Calculated properties

Q: What does DD-RSH-CAM give for InAl2P3 [#119]?
A: The calculated band gap is 2.29 eV.

Q: What does HISS give for Co5Si [#38] (remark: doubtful: the cell isn't fully relaxed)?
A: The density of states within about 0.4 eV of the Fermi level is 0.257 states/eV per atom, the spin polarisation near the Fermi level is -23.88 % and the largest spin moment on one atom is 2.005 μB.

Task: estimate the optB86b-vdW result for BaSrCu2Sb2 [#44] (remark: doubtful: it includes the strain energy of another functional's geometry).
Answer: formation energy -0.73 eV per atom

Q: What does r²SCAN give for NbAg4 [#87]?
A: The lowest optical phonon at the zone centre (negative if imaginary) is 112.8 cm⁻¹.